First-principles data

formula & space group & system & theory & result \\
\hline
Ir-Ga-Al compound IrGa4Al & I4/mcm & - & DFT (r2SCAN) & E_f -0.35 eV atom⁻¹ \\
Mo2BC & Cmcm & (100) face, 7.7 Å film & DFT-PBEsol & average DOS within approximately ±0.2 eV of the Fermi level 0.567 states/eV per atom \\
Mg-Fe-Co compound Mg2FeCo3 & R-3m & neutral Fe monovacancy, 24-atom cell & DFT (r2SCAN) & average nearest-neighbor outward relaxation at the defect site 0.018 angstrom; greatest distance moved by any host atom 0.044 angstrom \\
AlSnS2 & I4/mcm & (100) surface, 7.8 Å film & r2SCAN+SOC & surface energy γ 0.12 J m-2 \\